Simulation summary

We ran optB86b-vdW on tetragonal SrMg2Sn2 (space group I4/mmm) and found that its ΔEf is -0.31 eV per atom.